Simulation summary

cesium silver indium chloride Cs2AgInCl6 [Fm-3m], on the lattice of Cs2AgInBr6 / PBEsol / calculated band gap 1.1 eV
hafnium molybdenum niobium oxide Hf2MoNbO8 [Amm2] / revTPSS / net magnetic moment 0.1 μB/atom
HfNiSi4 [P2/c], at 6 GPa / PBEsol / longest distance from Ni to its first shell of neighbours 2.427 Å / change in volume -5.991 %
MgGeSi2O7 [C2] / MACE-MPA-0 (machine-learned potential) / formation energy -2.6 eV/atom